Compound; Symmetry; System; Theory; Remark; Valence band maximum below the vacuum level [eV]; experiment
AlB3N4; P3m1; (11-20) surface, 6.8 Å film; HSE06 hybrid DFT; -; 6.16; -
ordered Hg0.5Zn0.5Te; No. 160; (11-20) surface, film 4.4 angstroms in thickness; HSE06 hybrid DFT; -; 5.66; -
Ge2MoCrTe6; R3; sheet, 1 layer; DFT (PBE); -; 4.89; -
Cd1 Mo1 O6 Te1; No. 113; free-standing 2D crystal, 1-layer; DFT-LDA; -; 8.37; -
scotlandite (PbSO3); -; (010) surface, film 10.6 angstroms in thickness; HSE06@PBE; -; 6.91; -
Pd1 Pt1 Se4; No. 14; (010) surface, film 5.9 angstroms in thickness; DFT (PBE); -; 5.17; -
Cd2Hg3Se2Te3; Imm2; (100) surface, 6.8 Å film; DFT (PBEsol); -; 5.01; -
Mn1 Pt1 S2 Se2; -; free-standing 2D crystal; WC; -; 5.63; -
Bi2 S1 Sb2 Se4 Te1; No. 6; free-standing 2D crystal, 1-layer; HSE06@PBE; doubtful; 5.90; -
Mn1 O1 S1 Zn1; No. 156; (11-20) surface, film 3.6 angstroms in thickness; DFT (PBE); -; 4.06; -
4H-ZnS; -; (11-20) surface, film 9.6 angstroms in thickness; DFT (PBE); -; 6.15; ZnS (phase not stated): ionisation energy 7.5 eV
Cd3 S3 Se2 Zn2; No. 160; (11-20) surface, film 8.1 angstroms in thickness; DFT (PBEsol); -; 5.87; -
Ba1 Hf1 La2 O6; -; (001) surface slab, thickness ≈ 9 Å, indices referred to the ordered cell, Bi substituted for the outermost La; r²SCAN+rVV10; -; 5.49; -
Cd1 Pb1 S1 Se1; No. 160; (11-20) surface, film 6.1 angstroms in thickness; r2SCAN meta-GGA; -; 5.19; -
O2 Te1; No. 96; (001) surface, film 7.4 angstroms in thickness; PBE+D3(BJ); -; 6.37; -
Mg1 S1 Sn1 Te1; No. 160; (11-20) surface, film 18.3 angstroms in thickness; r2SCAN meta-GGA; -; 4.19; -